Crystal  Symmetry  System  Theory  Remark  Result
HZO  Pc  yttrium–aluminum complex (YHf–AlZr), polar orthorhombic phase, Hf and Zr in alternate (001) planes, charge -1, spin 1/2, about C1 symmetry, nucleus: Zr with 7 O at 2.02 to 2.40 Å, 2.4 Å from the atom with the most spin  PBEsol on HSE06 geometries  this charge is never the stable one; the isotropic part is numerically unsure by about 3 MHz; the isotropic part lacks core polarization  ⁹¹Zr Fermi contact term A_iso 6.50 MHz
one added water molecule (whole or as two hydroxyls) in amorphous In-Ga oxide (In:Ga = 2:1)  -  -  HSE06  a learned potential made the glass; not checked against measurements, and a related check on crystals missed  site-to-site scatter (1σ) next to voids of the energy to dissociate the molecule into two OH groups 0.39 eV